Computed values

- AlCuSi2As4 [No. 82], (110) surface: r²SCAN (remark: may be polar) surface energy per unit area 0.83 J/m2
- HfTa2N2 [P63/mmc]: r²SCAN volume per atom 12.6 Å³/atom
- K6Mg3As4S16 [I-43d], (100) surface: r²SCAN surface energy per unit area 0.31 J/m2
- InNaSb3As [No. 62]: r²SCAN volume per atom 30.9 Å³/atom
- WV2O6 [No. 150]: r2SCAN+U E_form -2.38 eV atom⁻¹
- ZrN [No. 164]: r2SCAN+rVV10 width of the spectral range with hyperbolic behavior 0.00 eV, C* (CIE L*C*h) 19, CIE 1976 lightness (L*) 69, a* (CIE 1976 L*a*b*) 7, color coordinate b* 17, lowest principal plasma energy 3.47 eV
- SrBi2O4 [C2/m]: HSE06 computed band gap 3.96 eV
- Mn2IrBe3 [P63/mmc]: r²SCAN K0 128 GPa